Calculated properties

pristine (100) facet of Cu, ordered monolayer of the carboxylic acid C11H5F17O2 (R-COOH → RCOO* + ½ H2, R = 1H,1H,2H,2H-perfluorodecyl), grafting density 2.25 molecules/nm², 1 per simulation cell; rev-vdW-DF2 (remark: not checked against measurements); energy of reaction per attached molecule starting from the unfunctionalised substrate and the gas (negative if downhill) -1.53 eV; energy change per unit area on reaction of the gas with the uncoated surface (negative if energy is released) -3.4 eV/nm²; work function of the bare surface 4.81 eV
amorphous InGaZnO4 of low density (4.75 g/cm³), In atom (neighbours O at 2.03, 2.08, 2.10 and 2.44 Å; H at 1.78 Å; nearest metal Zn at 2.90 Å; 1.78 Å from the defect) at an O vacancy holding one H (charge +1; as H on metal; the missing O was bonded to 1 In, 1 Ga and 1 Zn; nearest metals Zn at 1.8 Å, Ga at 2.2 Å, In at 2.2 Å, Ga at 3.2 Å and Zn at 3.7 Å); HSE06 ΔSCF on r2SCAN geometries (remark: not checked against measurements; a learned potential made the glass; without the cell's charged background, about 0.2 eV higher per unit of positive charge); indium 3d core-level binding energy minus its mean value in the film without defects 0.21 eV
polar orthorhombic (Pca21) ZrO2, (011) film at -1% biaxial strain; HSE06 on r2SCAN+rVV10 geometries (remark: not checked against measurements); theoretical bandgap 5.55 eV
hydrolysis of the Si-H bond of Si(GeH₃)₂F-H (SiGe cluster model) in water, +3 explicit H2O, pure H2O, associative; ωB97M-V/C-PCM//B3LYP-D4 (remark: this method missed its lab check); ΔG‡(25 °C, largest rise from reactants or any earlier minimum) 84.2 kJ mol⁻¹; log10 k (Eyring, per bond, k in s⁻¹, 25 °C, pure water) -2.0